compound & space group & system & experiment & functional & remark & VBM depth below vacuum [eV] \\
\hline
(11-20)-oriented RbBa2PCl2 surface & P-6m2, #187 & film thickness 4.5 Å & - & PBE0@PBE & - & 3.8 \\
HfSSe & P3m1 & sheet, 2 layers & - & DFT (LDA) & doubtful & 6.1 \\
(110)-oriented ordered Mg0.5Zn0.5O surface & P4/mmm, #123 & film thickness 6.4 Å & - & DFT (LDA) & - & 4.7 \\
(10-10)-oriented GaAl5N6 surface & P31m, #157 & film thickness 4.7 Å & - & DFT (LDA) & - & 5.7 \\
(10-10)-oriented hexagonal InN surface & - & film thickness 6.1 Å & - & PBE+D3 & - & 5.2 \\
(100)-oriented ordered Sc0.6Al0.4N surface & C2/m, #12 & film thickness 8.8 Å & - & DFT (PBEsol) & - & 4.0 \\
AgInI4 & P2/m, #10 & atomically thin sheet, 2L & - & PBE+D3(BJ) & - & 5.5 \\
(11-20)-oriented CuPt-ordered Ga0.5Al0.5As surface & R3m, #160 & film thickness 12.1 Å & - & DFT (PBE) & - & 5.1 \\
Ga2Al2P3As & Cm & (010) surface, 9.8 Å film & - & DFT (r2SCAN) & - & 5.7 \\
Bi3SbSeSTe4 & - & sheet & - & DFT (LDA) & doubtful & 5.4 \\
(10-10)-oriented Mg2CdZn3O6 surface & P31m, #157 & film thickness 9.9 Å & - & DFT (r2SCAN) & - & 5.9 \\
Sn4Se3S5 & Cm & sheet, 2 layers & - & hybrid DFT (HSE06) & doubtful & 6.8 \\
(0001)-oriented corundum-type In2O3 surface & - & film thickness 9.7 Å & In2O3 (Ia-3): ionisation energy = 8.15 eV & DFT (PBE) & - & 6.6 \\
MoSSe & P6_3mc, #186 & atomically thin sheet, thickness 1 layer & - & DFT (r2SCAN) & doubtful & 5.5 \\
(11-20)-oriented ordered Ga0.5Al0.5Sb0.75As0.25 surface & R3m, #160 & film thickness 8.7 Å & - & DFT (PBE) & - & 4.8 \\
(001)-oriented α-cristobalite GeO2 surface & P4_12_12, #92 & film thickness 9.1 Å & - & DFT (PBEsol) & - & 8.1 \\
(100)-oriented rutile SnO2 surface & P4_2/mnm, #136 & film thickness 9.7 Å & SnO2 (P42/mnm): ionisation energy = 7.9 eV (valence band maximum relative to vacuum) & hybrid DFT (HSE06) & - & 9.2 \\
(11-20)-oriented ScAlSb2 surface & R3m, #160 & film thickness 4.5 Å & - & DFT (PBE) & doubtful: the cells may differ in a second way, such as a distortion that only some of them made, so their differences needn't come from the stated change & 4.9 \\
β-Ge3N4 & P63/m & (0001) surface, 7.7 Å film & - & PBE0@PBE & - & 7.2 \\
ordered Al0.25Ga0.75Te0.5Se0.25S0.25 & - & atomically thin sheet & - & hybrid DFT (HSE06) & doubtful & 5.3 \\
(100)-oriented CdMnTe2 surface & Pmn2_1, #31 & film thickness 4.6 Å & - & DFT (PBE) & not the ground state & 5.0 \\
(001)-oriented c-Si surface & - & film thickness: 14.9 Å, termination: H & - & DFT (PBE) & - & 4.8 \\
(11-20)-oriented NaBiS2 surface & R-3m, #166 & film thickness 6.1 Å & - & hybrid DFT (HSE06) & - & 4.8 \\
(11-20)-oriented ordered AlAs0.5Sb0.5 surface & R3m, #160 & film thickness 10.6 Å & - & DFT (PBEsol) & - & 5.0 \\
(11-20)-oriented CuPt-ordered InAs0.5Sb0.5 surface & R3m, #160 & film thickness 4.5 Å & - & DFT (r2SCAN) & - & 5.1 \\
ordered AsSbBr1.5Cl1.5I3 & - & atomically thin sheet & - & MS2 & doubtful & 6.9 \\
γ-SnF2 & P41212 & (001) surface, 6.1 Å film & - & DFT (LDA) & - & 6.0 \\
(11-20)-oriented ordered ZnS0.5Se0.5 surface & P3m1, #156 & film thickness 3.9 Å & - & DFT (PBE) & - & 6.2 \\
GeSb2SeTe3 & R3m, #160 & atomically thin sheet, thickness 1 layer & - & WC & doubtful & 4.6 \\
(100)-oriented ordered InP0.6Sb0.4 surface & I-4m2, #119 & film thickness 8.7 Å & - & DFT (PBEsol) & - & 4.7 \\
(110)-oriented ZnO surface & F-43m, #216 & film thickness 11.3 Å & ZnO (P63mc): ionisation energy = 7.82 eV (photothreshold) & DFT (PBEsol) & - & 6.0 \\
(001)-oriented rock-salt LiCl surface & Fm-3m, #225 & film thickness 7.7 Å & - & DFT (PBE) & - & 7.0 \\